Mo(CH3NCH2)(N(CH3)2)3 adsorbed on Mo(111) | RPBE//rev-vdW-DF2 (remark: the same calculation in rev-vdW-DF2 missed its lab check; some starts fell apart, so it may be short-lived) | formation energy referenced to solid Mo and gas-phase CH4, NH3 and H2 10.21 eV
CH3CNHCH adsorbed on the Ru (10-15) facet | optB88-vdW//rev-vdW-DF2 (remark: the same calculation in rev-vdW-DF2 missed its lab check; some starts fell apart, so it may be short-lived) | ΔE_f (vs. CH4(g), NH3(g), H2(g)) 2.20 eV
F interstitial in amorphous InGaZnO4 (cooling rate 270 K/ps), site occupied as fluoride at defect charge -1, F bound 1.98 Å from Ga and 2.18 Å from In, electron chemical potential at the CBM, ½F2 reference state | r2SCAN (remark: a learned potential made the glass; not checked against measurements; one site in one model) | formation energy in charge state -1 -3.30 eV